DFT results

Compound; Symmetry; Method; Bulk modulus [GPa]
LiHg2TlTe4; I-42m; GGA-PBEsol; 31